Computed values

Compound  Symmetry  Functional  Remark  Result
GaLa₄Si₃  Pmm2, orthorhombic  r2SCAN  -  largest site-resolved magnetic moment 0.18 μB; magnetization 0.00 T; magnitude of the spin polarization at the Fermi level 0.00 %
Mg2HgSe3  Imm2  r2SCAN+rVV10  -  incompressibility 51 GPa
Al₆C₃N₂  R3̄m, rhombohedral  Boltzmann equation in r2SCAN  without scattering by electrons  max-to-min anisotropy ratio of the phonon thermal conductivity at 300 K from r²SCAN BTE calculations 1.64; κ_lat along the lowest-conductivity axis (T = 300 K, BTE, r²SCAN) 27.32 W m-1 K-1; κl,avg (300 K, phonon BTE, r2SCAN) 38.94 W m-1 K-1; isotropically averaged lattice contribution to the thermal conductivity for a crystallite size of 20 nm at 300 K (DFT, r2SCAN) 12.1 W m-1 K-1
WRh  Pmma  r2SCAN  -  calculated density 16.29 g cm⁻³; energy relative to competing phases 55 meV/atom; cohesive energy of the solid 6.85 eV per atom; density of states at the Fermi level 0.69 per eV per atom
InNTiZr  P3̄m1, trigonal  r2SCAN  -  atomic volume 15.9 Å³ per atom
Ir₂O₆Y (0001)  P3̄1m, trigonal  r2SCAN  -  ionization potential (IP) 5.86 eV
GaSbS4  P2/m  r2SCAN+rVV10  -  incompressibility 38 GPa
Hf₅Sb₂SnZn  Cmcm, orthorhombic  r2SCAN  -  electrical resistivity of a square nanowire 8 nm wide at 300 K (r2SCAN) 27.4 micro-ohm cm